DFT results

Crystal  Symmetry  System  Theory  Theoretical direct gap E_g,dir [eV]
TiLi₂Cl₆  No. 148  cell parameters taken from Li₂HfCl₆  r²SCAN+D3(BJ)  2.454